DFT results

1. gaseous PdOCl⁻, triplet, anion of: chlorooxopalladium: B2GP-PLYP-D3(BJ)//ωB97X-D3(BJ) (remark: the singlet is spin-contaminated, so the true gap is probably about twice this) electronic energy difference (singlet minus triplet) 0.88 eV
2. gaseous GaMe(OiPr), name: isopropoxo(methyl)gallium: binary-encounter-Bethe (BEB) theory on Hartree-Fock orbitals with an ωB97M-V threshold (remark: not checked against measurements) electron collisional ionisation rate coefficient in a Maxwellian plasma with kT_e = 2 eV 5.1e-16 m³/s, electron collisional ionisation rate coefficient in a Maxwellian plasma with kT_e = 3 eV 3.3e-15 m³/s, electron collisional ionisation rate coefficient in a Maxwellian plasma with kT_e = 5 eV 2e-14 m³/s, electron collisional ionisation rate coefficient in a Maxwellian plasma with kT_e = 10 eV 1e-13 m³/s
3. hexagonal Ru [P6₃/mmc], uniaxial strain ε_zz, z ⊥ (112̄0), ε_xx = ε_yy = ε_xy = 0: r2SCAN meta-GGA (remark: not checked against measurements; in r2SCAN an instability sets in before the peak) uniaxial-strain ideal strength σ_ideal at the first Cauchy stress maximum 45.0 GPa, engineering strain at the peak of the tensile stress–strain curve 18 %, ideal strength divided by the uniaxial-strain modulus 0.075
4. an adlayer of NH2 on Al/Sc-terminated Al3Sc(111), 1.16 nm² cell: r2SCAN+rVV10//rev-vdW-DF2 (remark: not checked against measurements) E_form per adsorbate (mean, 11.2 nm⁻², reference states NH₃(g), H₂(g)) -0.72 eV, E_form per adsorbate (mean, 12.1 nm⁻², reference states NH₃(g), H₂(g)) -0.60 eV